SevenNet-l3i5 (machine-learned potential) predicts that tetragonal Zn4Co3Fe (space group P4/mmm) has a volume of 12.4 Å³ per atom.

HSE06 predicts that tetragonal TlS (space group I4/mcm) has a calculated energy band gap of 1.31 eV. In experiments on TlS (I4/mcm), the band gap is 0.9 eV.